* Rb2TlBr3 (Immm, #71): PET-OMat-S (machine-learned potential) cell volume per atom 41.7 A^3/atom